{"formula": "C-type Y₂O₃", "case": "Si_Y–Si_Y center", "xc": "HSE06", "remark": "the host may rearrange around Si_Y–Si_Y(+4)", "association energy (Si_Y (q = +2) + Si_Y (q = +2) -> (Si_Y–Si_Y) (q = +4), > 0 is attractive) [eV]": 0.23}
{"formula": "SrAu₂Si₂", "sg": "I4/mmm", "case": "(001) face, terminated by a half layer of Sr over Si", "xc": "r2SCAN", "surface energy γ [J/m^2]": 1.3}
{"formula": "Rb₂PuCl₅", "sg": "Pnma", "case": "(100) face, terminated by Cl over Cl and 2 Rb, from the bulk band edges", "xc": "HSE06", "electron affinity [eV]": 2.6}
{"formula": "baddeleyite-type TiO₂", "sg": "P2₁/c", "case": "F_O defect, 4e site (0.44, 0.18, 0.65)", "xc": "r²SCAN with HSE06 band edges", "remark": "further charges may be stable", "zero-phonon line for hole capture in charge state 0 [eV]": 3.42, "reorganization energy for hole capture by the q = 0 defect [eV]": 0.42, "average phonon energy for hole capture in charge state 0 [meV]": 83, "HR factor S, lower limit (h⁺ capture, charge state 0)": 5.1, "classical NMP hole-capture barrier (initial charge state 0) [eV]": 5.30, "emission peak energy for radiative hole capture in charge state 0 [eV]": 3.00}
{"formula": "RbMnF4·H2O", "sg": "C2/c", "case": "(11-1) surface, ending in H over Rb", "xc": "r²SCAN+U", "atom-projected moment m of the Mn atoms closest to the surface [Bohr magnetons]": 3.24}
{"formula": "Cu2Al2TeSe3", "sg": "C2", "case": "Se vacancy, site 4c at 0.25 0.26 0.75", "xc": "r²SCAN with HSE06 band edges", "remark": "further charges may be stable", "N_unpaired (q = +2)": 0.00, "N_unpaired (q = 0)": 0.00, "N_unpaired (q = -1)": 1, "N_unpaired (q = -2)": 0.00}
{"formula": "La2Zr2O7", "sg": "C2/m", "case": "interstitial La", "xc": "HSE06", "remark": "further charges may be stable", "charge-state transition level (+3/+2) referenced to the VBM [eV]": 3.92, "charge-state transition level (+3/+2) under the CBM [eV]": 1.72, "charge-state transition level (+2/+1) referenced to the VBM [eV]": 4.50, "charge-state transition level (+2/+1) under the CBM [eV]": 1.14, "charge-state transition level (+1/−1) referenced to the VBM [eV]": 5.47, "charge-state transition level (+1/−1) under the CBM [eV]": 0.17}
{"formula": "InGaO3", "sg": "R-3c", "case": "random alloy", "xc": "r2SCAN", "heat of mixing [meV/atom]": 45.4, "regular-solution coefficient of the mixing energy [eV per shared site]": 0.454, "D_calc [g cm⁻³]": 6.91, "relative excess volume V^E/V_Vegard [%]": 0.4}
{"formula": "Ba2Mg(BO3)2", "sg": "R-3m", "case": "B vacancy, in the growth that favours it most", "xc": "r²SCAN with HSE06 band edges", "remark": "further charges may be stable", "defect formation energy at the valence band maximum (q = +2) [eV]": 1.06, "defect formation energy at the valence band maximum (q = +1) [eV]": 1.49, "defect formation energy at the valence band maximum (q = 0) [eV]": 3.61, "defect formation energy at the valence band maximum (q = -1) [eV]": 5.68, "defect formation energy at the valence band maximum (q = -2) [eV]": 7.93, "defect formation energy at the valence band maximum (q = -3) [eV]": 10.62}
{"formula": "monoclinic HfO₂", "case": "Si_Hf–Cuᵢ center", "xc": "r2SCAN", "association energy (Si_Hf (q = +1) + Cuᵢ (q = +2) -> (Si_Hf–Cuᵢ) (q = +3), > 0 is attractive) [eV]": 1.38, "association energy (Si_Hf (q = 0) + Cuᵢ (q = +2) -> (Si_Hf–Cuᵢ) (q = +2), > 0 is attractive) [eV]": 1.11, "association energy (Si_Hf (q = 0) + Cuᵢ (q = +1) -> (Si_Hf–Cuᵢ) (q = +1), > 0 is attractive) [eV]": 1.03, "association energy (Si_Hf (q = -1) + Cuᵢ (q = +1) -> (Si_Hf–Cuᵢ) (q = 0), > 0 is attractive) [eV]": 1.63}
{"formula": "Ba(OH)₂·H₂O", "sg": "Pmc2₁", "case": "(120) face, terminated by H over H and Ba", "xc": "r²SCAN+rVV10", "unoccupied surface-state depth (Ec − Ess) [eV]": 0.42, "direction-averaged surface stress (tensile positive) [N/m]": 0.6}
{"formula": "AlAsO4", "sg": "P3121", "case": "Si on As's site", "xc": "r²SCAN with HSE06 band edges", "remark": "further charges may be stable", "0–0 transition energy for electron capture starting from charge state 0 [eV]": 3.44, "Franck–Condon shift for electron capture at charge 0 [eV]": 1.18, "average phonon energy ⟨ħω⟩ for electron trapping at a defect of charge 0 [meV]": 85, "lower bound on the HR factor for electron capture at charge 0": 13.9, "classical barrier for electron capture by multiphonon emission at a center of charge 0 [eV]": 1.09, "peak photon energy emitted if electron capture by the 0 charge state is radiative [eV]": 2.26}
{"formula": "La4IrPtAu2", "sg": "P2/m", "case": "(111) surface, ending in La4IrPtAu2 over La4IrPtAu2", "xc": "r2SCAN", "direction-averaged surface stress (tensile positive) [N/m]": 0.7}
{"formula": "Ba₄MgSi₂N₆", "sg": "Fddd", "case": "Al_Si defect", "xc": "r²SCAN with HSE06 band edges", "remark": "further charges may be stable", "emission linewidth at 300 K for electron capture by the 0 charge state [eV]": 0.50}
{"formula": "PbₓLa₁₋ₓS (x = 0.733)", "sg": "Fm3̄m", "case": "randomly mixed alloy", "xc": "r²SCAN+rVV10", "remark": "The cell didn't keep the structure that is given, since its atoms lie 0.37 Å (rms) from their sites and it was strained by 5%, so its values are those of a distorted form", "E_form [eV per atom]": -1.1}
{"formula": "β-BiNbO₄", "case": "Ti_Nb defect, crystallographic site 2i, (x, y, z) = (0.26, 0.67, 0.18)", "xc": "r²SCAN with HSE06 band edges", "N_unpaired (q = 0)": 1, "N_unpaired (q = -1)": 0.00}